First-principles data

r2SCAN on r2SCAN+rVV10 geometries gives a surface O atom (bonded to Si, and to Zr of the adsorbate; 0.4 Å below the adsorbate-free surface's top heavy atom) beside the adsorbed product of the step O-Zr(NMe2)3* + O3 → O-Zr(NMe2)2(NMeCH2-OOOH)* (earlier: Zr(NMe2)4 binds at O-H and loses NMe2 as HNMe2) on SiO2(101) (α-cristobalite, single SiOH: 4.9 nm⁻²) (θ = 0.61 nm⁻²) (remark: the product may have lower forms) a ground-state QTAIM charge of O of -1.49 e and a Bader charge of O with the core hole (hole charge included) of -0.85 e.